At the DFT-r2SCAN level, HgCd2Te3 (No. 119) (biaxially strained by -0.8% in the (001) plane) (remark: without LO-TO splitting) shows a top zone-centre optical mode of 149 1/cm.